Calculated properties

* quartz (SiO2) (space group P3_221), complex formed by C on the Si site and Mg on the Si site, charge -2, C1 symmetry, local vibrational mode: the 3rd highest of 4, in a phonon gap: r2SCAN share of the mode's kinetic energy (on an O 1.44 Å from the defect's C) 0.23, share of the mode's kinetic energy (on the defect's C) 0.20, share of the mode's kinetic energy (on a nearby Si, the higher in share of 2 such) 0.17, share of the mode's kinetic energy (on an O 1.45 Å from the defect's C) 0.14, share of the mode's kinetic energy (on a nearby Si, the lower in share of 2 such) 0.13, share of the mode's kinetic energy (on an O 1.27 Å from the defect's C) 0.04
* HfO2 (space group Pca21), F on O's site next to N on O's site, charge +2, at a 3-fold site of O, C1 symmetry, local vibrational mode: the only one: r2SCAN (remark: may lie within the host's longitudinal optical band) share of the mode's kinetic energy (on the defect's N) 0.42, share of the mode's kinetic energy (on an O 1.56 Å from the defect's N) 0.27
* 4H-SiC, complex formed by N on the C site and S on the C site, 4H polytype, charge +1, Cs symmetry, local vibrational mode: the 2nd highest of 2, in a phonon gap: r2SCAN share of the mode's kinetic energy (on the defect's N) 0.59, share of the mode's kinetic energy (on a Si 1.87 Å from the defect's N) 0.10, share of the mode's kinetic energy (on a Si 1.82 Å from the defect's N, the higher in share of 2 such) 0.04, share of the mode's kinetic energy (on a Si 1.82 Å from the defect's N, the lower in share of 2 such) 0.03, angle of the motion from the c axis (for the defect's N) 30 degrees
* Si, complex formed by a Pt substitutional and H at an interstitial site, charge 0, Cs symmetry, local vibrational mode: the 3rd highest of 3, a bend or wag of H across its bond to Pt: r2SCAN share of the mode's kinetic energy (on the defect's H) 0.90, share of the mode's kinetic energy (on a nearby Si) 0.04, angle of the motion from a ⟨110⟩ direction (for the defect's H) 8 degrees
* GaN, Si on the N site, charge -1, C3v symmetry, local vibrational mode: the 2nd highest of 2, in a phonon gap: r2SCAN share of the mode's kinetic energy (on the defect's Si) 0.55, share of the mode's kinetic energy (on a Ga 2.20 Å from the defect's Si) 0.11, share of the mode's kinetic energy (on a Ga 2.19 Å from the defect's Si) 0.05, angle of the motion from the c axis (for the defect's Si) 16 degrees
* beta-Si3N4, complex formed by Ti on the Si site and H at an interstitial site, charge -1, Cs symmetry, local vibrational mode: the 3rd highest of 8: r2SCAN share of the mode's kinetic energy (on the defect's H) 0.93, share of the mode's kinetic energy (on an N 2.12 Å from the defect's H) 0.04, angle of the motion from the c axis (for the defect's H) 89 degrees
* corundum (Al2O3), complex formed by N on the O site and the Al vacancy, charge +4, C1 symmetry, local vibrational mode: the 2nd highest of 3, mainly a stretch of O-N: r2SCAN share of the mode's kinetic energy (on the defect's N) 0.65, share of the mode's kinetic energy (on an O 1.28 Å from the defect's N) 0.23, share of the mode's kinetic energy (on an O 1.20 Å from the defect's N) 0.06, share of the mode's kinetic energy (on an O 1.33 Å from the defect's N) 0.02, angle of the motion from the c axis (for the defect's N) 39 degrees